With r2SCAN+U, we obtain for Bi2Mn2O7 (110) (No. 227) an E_surf of 0.8 J m⁻².

Calculations on Pd2PtP4S2 (P21/c) with HSE06 hybrid DFT yield a computed band gap of 1.6 eV.